DFT results

Sc₂MgSiSe₆ in R-3 was studied in evGW0@r²SCAN, where its calculated band gap equals 1.78 eV.

AcLi₂NaP₂ in P-3m1 was studied in HSE12, where its calculated smallest direct gap equals 2.085 eV and its median energy of the optical transitions equals 5.045 eV.

Co₆BaAs₂ in P4/mmm (+2.4% biaxial strain in (001), no Poisson relaxation) was studied in r²SCAN, where its net moment equals 1.14 μB per atom.

Within MEAM (force field), Pd₇Fe in Fm-3m is found to have a shear modulus (Hill average) of 48.36 GPa, a Young's modulus (Hill average) of 133.6 GPa, an elastic constant C11 of 226.0 GPa, an elastic constant C12 of 168.0 GPa, an elastic constant C44 of 68.14 GPa and a Poisson's ratio (Hill average) of 0.381.